aqueous [La(C3H2O4)(OH)(H2O)6], distorted dodecahedral, singlet, ligand bound by 1 carboxyl O; ligand, in any protonation state: malonate / B3LYP-D4/C-PCM with no outer waters / La–O_carboxyl bond distance 2.533 Å / La–OH bond length 2.409 Å / minimum La–O(H2O) bond distance 2.644 Å / La–H2O bond length (max) 2.849 Å